{"compound": "OH-terminated amorphous Al2O3 (7.2 OH nm⁻²)", "system": "reaction O-H* + MoO2Cl2 → O-MoO2Cl* + HCl at a full inhibitor layer of iodoethane (bound by EtI + H* → C2H5* + HI; 4.5 per nm²), lateral cell area 1.11 nm², under 10 Pa of gas", "method": "transition-state theory on ωB97M-V//r2SCAN+rVV10", "remark": "not checked against measurements; a higher saddle may lie on the way; an unconfirmed saddle; one patch of a glass that a learned potential made; the separated products may be too high; the slab has a lower form; with estimated vibrations", "log10 of the net rate per site in s⁻¹, ignoring competing reactions (250 °C)": 3.9, "log10 of the net rate per site in s⁻¹, ignoring competing reactions (400 °C)": 3.0, "log10 of the net rate per site in s⁻¹, ignoring competing reactions (550 °C)": 2.3}